Simulation summary

Ag impurity at the Σ5 (210)[001] symmetric tilt grain boundary in face-centered cubic Rh, one solute atom per 0.81 nm² | RPBE (remark: the same calculation in r2SCAN missed its lab check) | segregation energy at the most stable site, relative to a substitutional site in bulk Rh (negative = favorable segregation): -0.78 eV